First-principles data

* ZrNb2VN4 (zirconium niobium vanadium nitride) (space group Pmm2), Sb_Nb defect (site 1 of 2), doped with 25% antimony: AM05 average DOS within approximately ±0.4 eV of the Fermi level 0.342 states/eV per atom
* Nb-Ir-Rh compound NbIr2Rh (space group P4/mmm): r²SCAN average DOS within approximately ±0.4 eV of the Fermi level 0.430 states/eV per atom
* Ti-Au-In compound Ti5AuIn4 (space group P4/mmm), neutral H_i defect, periodic cell with 40 atoms: optPBE-vdW average DOS within approximately ±0.4 eV of the Fermi level 0.898 states/eV per atom
* Zn3NiCo2Ir3Y6 (space group Imm2): SOGGA average DOS within approximately ±0.4 eV of the Fermi level 0.698 states/eV per atom
* HfMoSi4 (space group P4/mmm): r²SCAN average DOS within approximately ±0.4 eV of the Fermi level 0.252 states/eV per atom
* 4Ha-niobium diselenide: r²SCAN+D3(BJ) average DOS within approximately ±0.4 eV of the Fermi level 0.722 states/eV per atom
* Mg-Gd-Ni compound Mg2GdNi9 (space group R-3m): r²SCAN average DOS within approximately ±0.4 eV of the Fermi level 0.879 states/eV per atom, degree of spin polarisation around E_F -38.55 %, largest local magnetic moment (spin contribution) 6.755 μ_B
* Ag2SnBiTe4 (silver tin bismuth telluride) (space group P2/m), neutral Va_Sn defect, periodic cell with 32 atoms: SG4 average DOS within approximately ±0.4 eV of the Fermi level 0.454 states/eV per atom
* La-Pd-Zn compound LaPd4Zn8 (space group C2/m), Ga_Zn defect (14-fold site), on 1 of 16 sublattice sites: HSE06 average DOS within approximately ±0.4 eV of the Fermi level 0.382 states/eV per atom
* Mo-Rh-Pt compound Mo2RhPt (space group P4/mmm), neutral Rh_Mo defect, periodic cell with 32 atoms: GGA-PBEsol average DOS within approximately ±0.4 eV of the Fermi level 0.787 states/eV per atom
* Sr-Au-Ga-Al compound Sr2Au4Ga3Al (space group P-4m2), neutral Ga_Au defect (site 1 of 3), periodic cell with 30 atoms: rev-vdW-DF2 average DOS within approximately ±0.4 eV of the Fermi level 0.429 states/eV per atom
* Zr5HfC4N2 (space group C2/m): r²SCAN average DOS within approximately ±0.4 eV of the Fermi level 0.175 states/eV per atom, mixing energy relative to Zr3C2N and Hf3C2N in the P-3m1 structure -0.446 meV atom⁻¹
* hexagonal FeBaO3, Cl_O defect (site 2 of 2), on 1 of 18 sublattice sites: vdW-DF average DOS within approximately ±0.4 eV of the Fermi level 0.288 states/eV per atom, degree of spin polarisation around E_F -92.21 %, net spin magnetisation per cell 18.99 μ_B, largest local magnetic moment (spin contribution) 3.545 μ_B
* YSi3 (space group I4/mmm): OFR2 average DOS within approximately ±0.4 eV of the Fermi level 0.358 states/eV per atom
* Cr-Ni compound CrNi3 (space group P4/mmm), Pt_Ni defect (next to 12 Ni), on 1 of 27 sublattice sites: HISS average DOS within approximately ±0.4 eV of the Fermi level 0.698 states/eV per atom
* SrCu2Si2 (strontium copper silicide) (space group I4/mmm): HSE06 average DOS within approximately ±0.4 eV of the Fermi level 0.272 states/eV per atom